First-principles data

[r2SCAN-D4//ωB97X-D3(BJ)] gaseous CoCp(CO)2, name: dicarbonyl(cyclopentadienyl)cobalt (remark: not checked against measurements; the double hybrid and the other functionals disagree): EA_adiab = 0.64 eV, vertical detachment energy (VDE) of the anion = 1.25 eV
[r2SCAN-D4//ωB97X-D3(BJ)] gaseous Si(NH2)(OMe), name: amido(methoxo)silicon (remark: not checked against measurements; more diffuse functions might bind the anion more; the ion is at best metastable): EA_adiab = -0.34 eV, vertical detachment energy (VDE) of the anion = 0.46 eV